First-principles data

[transition-state theory on optB88-vdW//r²SCAN+rVV10] bare W(110), reaction C5HF6O2* + H2 → Hhfac + H* at a full inhibitor layer of hexafluoroacetylacetone (enol) (bound by Hhfac → C5HO2F6* + ½ H2; 2.0 per nm²), 1.48 nm² cell, gas at 10 Pa (remark: r2SCAN+rVV10 missed its lab check on layers' densities and losses; the adsorbed molecule has a nearly broken bond): log10(net TOF / s⁻¹) at 150 °C, without competing reactions = -35.4, log10(net TOF / s⁻¹) at 250 °C, without competing reactions = -24.8, log10(net TOF / s⁻¹) at 350 °C, without competing reactions = -18.4, log10(net TOF / s⁻¹) at 450 °C, without competing reactions = -14.5
[transition-state theory on rev-vdW-DF2//r²SCAN+rVV10] bare Cu(100), reaction BuSH → SH* + C4H9* (BuSH = butanethiol), 1.01 nm² cell, gas at 10 Pa (remark: this method missed its lab check on sticking probabilities; the product can fall back, so it assumes a further step that takes 1 s; with estimated vibrations): log10(net TOF / s⁻¹) at 150 °C, without competing reactions = 0.3, log10(net TOF / s⁻¹) at 250 °C, without competing reactions = -1.8, log10(net TOF / s⁻¹) at 350 °C, without competing reactions = -3.7, log10(net TOF / s⁻¹) at 450 °C, without competing reactions = -5.0
[transition-state theory on HSE06-D3(BJ)//r²SCAN+rVV10] amorphous Si3N4 surface with 4.3 NH2 nm⁻² and 4.3 NH nm⁻², reaction [C4H10O3Si]H* + HfCl4 → [C4H10O3Si]HfCl3* + HCl at a full inhibitor layer of butyltrihydroxysilane (bound by Si(nBu)(OH)3 + NH2* → SiC4H11O3* + NH3; 3.4 per nm²), less one molecule per cell,, cell footprint 1.16 nm², gas pressure set to 10 Pa (remark: not checked against measurements; its edge-sharing tetrahedra may be unusually reactive; no saddle was found; one patch of a glass that a learned potential made; the products lie above the transition state; the reference layer relaxed to a lower form; the slab has a lower form; with estimated vibrations): log10(net TOF / s⁻¹) at 150 °C, without competing reactions = 1.7, log10(net TOF / s⁻¹) at 250 °C, without competing reactions = 3.9, log10(net TOF / s⁻¹) at 350 °C, without competing reactions = 4.1
[transition-state theory on rev-vdW-DF2//r²SCAN+rVV10] amorphous SiO2 with 4.1 OH per nm², reaction O-H* + RuO4 → O-RuO3(OH)* at a full inhibitor layer of CF3COOH (bound by CF3COOH + OH* → C2O2F3* + H2O; 3.4 per nm²), less one molecule per cell,, 1.45 nm² cell, gas at 10 Pa (remark: not checked against measurements; one patch of a glass that a learned potential made; the product can fall back, so it assumes a further step that takes 1 s; the slab has a lower form; with estimated vibrations): log10(net TOF / s⁻¹) at 150 °C, without competing reactions = -22.5, log10(net TOF / s⁻¹) at 250 °C, without competing reactions = -20.6, log10(net TOF / s⁻¹) at 350 °C, without competing reactions = -19.2
[transition-state theory on r²SCAN+rVV10] amorphous HfO2 with 6.7 OH/nm², reaction OH* + FC6H4NH2 → C6H5FN* + H2O, cell footprint 1.19 nm², gas pressure set to 10 Pa (remark: this method missed its lab check on sticking probabilities; a lower path may exist; one patch of a glass that a learned potential made): log10(net TOF / s⁻¹) at 150 °C, without competing reactions = -5.1, log10(net TOF / s⁻¹) at 250 °C, without competing reactions = -2.4, log10(net TOF / s⁻¹) at 350 °C, without competing reactions = -1.6, log10(net TOF / s⁻¹) at 450 °C, without competing reactions = -0.9
[transition-state theory on optB88-vdW//r²SCAN+rVV10] bare Ru(0001) surface, reaction [C4H9S]* + Ru(dmpd)2 → dmpd* + [C4H9S]Ru(dmpd) (Ru(dmpd)2 = bis(2,4-dimethylpentadienyl)ruthenium) at a full inhibitor layer of butanethiol (bound by BuSH → C4H9S* + ½ H2; 5.7 per nm²), less one molecule per cell,, cell footprint 1.57 nm², gas pressure set to 10 Pa (remark: not checked against measurements; from a constrained structure, not a true saddle; the final products' energy is unknown; with estimated vibrations): log10(net TOF / s⁻¹) at 150 °C, without competing reactions = -65.5, log10(net TOF / s⁻¹) at 250 °C, without competing reactions = -53.5, log10(net TOF / s⁻¹) at 350 °C, without competing reactions = -45.3
[transition-state theory on optB88-vdW//r²SCAN+rVV10] Mo(110) with a (2×1) array of threefold-coordinated O adatoms at a coverage of 0.5 ML, reaction Hf(NMe2)4 → C8H23HfN4* + H* (by C-H scission, on the surface's metal atoms; Hf(NMe2)4 = tetrakis(dimethylamido)hafnium), cell footprint 1.12 nm², gas pressure set to 10 Pa (remark: r2SCAN+rVV10 missed its lab check on sticking probabilities; a lower path may exist; assumes that the H is carried off; crowded by its periodic images; other bonds change too; the adsorbed molecule has a nearly broken bond; with estimated vibrations): log10(net TOF / s⁻¹) at 150 °C, without competing reactions = 2.8, log10(net TOF / s⁻¹) at 250 °C, without competing reactions = 4.0, log10(net TOF / s⁻¹) at 350 °C, without competing reactions = 4.0, log10(net TOF / s⁻¹) at 450 °C, without competing reactions = 4.0
[transition-state theory on HSE06-D3(BJ)//r²SCAN+rVV10] amorphous Ta2O5 with 4.7 OH/nm², reaction O-H* + MoCl5 → O-MoCl4* + HCl at a full inhibitor layer of acetic acid (bound by AcOH + OH* → C2H3O2* + H2O; 3.9 per nm²), less one molecule per cell,, cell footprint 1.27 nm², gas pressure set to 10 Pa (remark: not checked against measurements; one patch of a glass that a learned potential made; the slab has a lower form; with estimated vibrations): log10(net TOF / s⁻¹) at 250 °C, without competing reactions = 3.8, log10(net TOF / s⁻¹) at 400 °C, without competing reactions = 4.1, log10(net TOF / s⁻¹) at 550 °C, without competing reactions = 4.0
[transition-state theory on optB88-vdW//r²SCAN+rVV10] model native oxide of Cu: Cu2O(100), bridging OH coverage 5.6 per nm², reaction O-H* + MoCl5 → O-MoCl4* + HCl, cell footprint 1.43 nm², gas pressure set to 10 Pa (remark: r2SCAN+rVV10 missed its lab check on sticking probabilities; a lower path may exist; an electron probably moves on adsorption; includes a rearrangement of the surface): log10(net TOF / s⁻¹) at 150 °C, without competing reactions = 4.2, log10(net TOF / s⁻¹) at 250 °C, without competing reactions = 4.1, log10(net TOF / s⁻¹) at 350 °C, without competing reactions = 4.1, log10(net TOF / s⁻¹) at 450 °C, without competing reactions = 4.1
[transition-state theory on optB88-vdW//r²SCAN+rVV10] amorphous Al2O3 with 7.2 OH/nm², reaction O-H* + MoO2Cl2 → O-MoO2Cl* + HCl at a full inhibitor layer of ethanethiol (bound by EtSH + OH* → C2H5S* + H2O; 4.5 per nm²), less one molecule per cell,, cell footprint 1.11 nm², gas pressure set to 10 Pa (remark: not checked against measurements; one patch of a glass that a learned potential made; the slab has a lower form; with estimated vibrations): log10(net TOF / s⁻¹) at 250 °C, without competing reactions = 4.1, log10(net TOF / s⁻¹) at 400 °C, without competing reactions = 3.3, log10(net TOF / s⁻¹) at 550 °C, without competing reactions = 2.6
[transition-state theory on rev-vdW-DF2//r²SCAN+rVV10] amorphous MoO3 with 4.1 OH per nm² (a model of molybdenum's native oxide), reaction O-[C6H11]* + HfCl4 → O-HfCl3* + [C6H11]Cl at a full inhibitor layer of 3-hexyne (bound by hexyne + H* → C6H11*; 2.7 per nm²), 1.46 nm² cell, gas at 10 Pa (remark: not checked against measurements; from a constrained structure, not a true saddle; its electronic state is in doubt; one patch of a glass that a learned potential made; other bonds change too; with estimated vibrations): log10(net TOF / s⁻¹) at 150 °C, without competing reactions = -0.8, log10(net TOF / s⁻¹) at 250 °C, without competing reactions = -0.7, log10(net TOF / s⁻¹) at 350 °C, without competing reactions = -0.7
[transition-state theory on rev-vdW-DF2//r²SCAN+rVV10] TiN(100) (clean surface), reaction Ru(tmm)(CO)3 → Ru(tmm)(CO)2* + CO* (Ru(tmm)(CO)3 = tricarbonyl(trimethylenemethane)ruthenium) at a full inhibitor layer of N,N-dimethylaniline (bound by PhNMe2 → C8H10N* + ½ H2; 2.2 per nm²), cell footprint 1.78 nm², gas pressure set to 10 Pa (remark: not checked against measurements; a by-product's leaving isn't counted; its electronic state is in doubt; the product can fall back, so it assumes a further step that takes 1 s; with estimated vibrations): log10(net TOF / s⁻¹) at 150 °C, without competing reactions = -23.5, log10(net TOF / s⁻¹) at 250 °C, without competing reactions = -21.6, log10(net TOF / s⁻¹) at 350 °C, without competing reactions = -20.3